Simulation summary

## ZrGeSi2O8 (C2)
PBE results
mean electron mass: 0.72 m_e

## In3GaTeSe3 (Pm), biaxial ε_∥ = -1.5%, (001) plane
PBE+D3(BJ) results
mean electron mass: 0.08 m_e